Simulation summary

Formula, Case, Theory, Remark, Energy change on moving the solute from its most stable site in bulk Ru to this site (negative if bound) [eV]
interstitial C at the asymmetric 22° grain boundary (10 -9 -1 7)/(5 -11 6 7) in hcp Ru, "site ranked 20 of 101 from the most stable by a learned potential, 0.84 solute atoms per nm²", DFT-r2SCAN, not checked against measurements, -1.33